Compound, Space group, Case, Functional, Electron affinity [eV]
MgCdS2, Cm, "(010) surface, 8.1 Å film", GGA-PBEsol, 3.88